With PBEsol, we obtain for MgCd2ZnTe2S2 (P1) an E_f of -0.65 eV atom⁻¹.

With r2SCAN, we obtain for nitrogen replacing carbon (N(C)) in CSi₃ (R-3m, #166) (substituted fraction x = 1/8) (remark: doubtful) a mean density of states in a window of roughly ±0.4 eV centred on EF of 0.177 states/eV per atom.

Calculations on Hf2Zr3C2N3 (Immm) with PET-MAD-S 1.6 (machine-learned potential) yield a volume per atom of 12.3 Å^3/atom.

With PBE, we obtain for the (10-10) AuAgSn₂ surface (P-3m1, #164) (7.4 Å slab) a vacuum work function of 4.16 eV.

Calculations on cadmium replacing copper (Cd(Cu)) in AgCu (P4/nmm, #129) (6.25% Cd-doped) with r2SCAN yield a length of lattice vector a of 2.838 Å, a length of lattice vector c of 7.301 Å, an average of the 12 shortest interatomic distances from the doping site of 2.766 Å and a relative change in mean atomic volume of 2.050 %.

With PBE, we obtain for the (0 0 1) MnP-type PdSn surface (12.6 Å slab) a vacuum work function of 4.19 eV.

With PBE, we obtain for N substituting for O (site 1 of 4) in SrPbGeO4 (P212121) (1 in 16) a length of lattice vector a of 6.073 Å, a b-axis lattice constant of 7.400 Å, a length of lattice vector c of 10.15 Å, an average nearest-neighbor distance at the doped site of 1.862 Å and a relative change in mean atomic volume of 0.266 %.

With r2SCAN, we obtain for LaSc₃ (Pm-3m, #221) a volume per atom of 27.9 Å^3/atom.